Computed values

At the DFT-PBE level, the point defect Te_{S} in Sn2SeS3 in R-3m (1 in 12) shows an a of 7.686 Å, a c-axis length of 18.39 Å, a ⟨d⟩ from the doped site to its 3 NNs of 2.910 Å and an atomic volume change ΔΩ/Ω_0 of 2.605 %. At the DFT-PBEsol level, a nanosheet of MoNbS4 shows an a of 3.233 Å, a cell parameter along the b axis of 5.601 Å, an average nearest-neighbor distance of 2.410 Å, a thickness between the outermost atoms of 3.117 Å and an average distance from Nb to its 6 nearest neighbors of 2.441 Å. At the DFT (r2SCAN) level, KFeCl4 in P2_1/c shows an a of 7.301 Å, a cell parameter along the b axis of 9.883 Å, a c-axis length of 12.12 Å and a β (conventional cell) of 127.0 °. According to DFT-PBE, InPbTe2 in R-3m has an a of 4.511 Å and a c-axis length of 22.59 Å.